Formula	System	Theory	Remark	Height of the crossing point above the initial-state minimum in the configuration coordinate diagram, hole capture at q = -3 [eV]
m-HfO<sub>2</sub>	Ca<sub>Hf</sub>-F<sub>i</sub>, overall spin moment 1 μB when the defect charge is -2, 0 μB when it is -3, metastable arrangement when it is -3	HISS	one charge is never the lowest (negative U); the host also self-traps holes; from an extrapolated curve; such barriers missed their lab check, and real ones can be far lower	0.33